Fe3NiPt2 in C2/m, 3 GPa
functional: PBEsol+DMFT
maximum long-time d-shell magnetic moment in the paramagnetic phase: 2.407 Bohr magnetons
max. d-shell μ_inst: 2.697 Bohr magnetons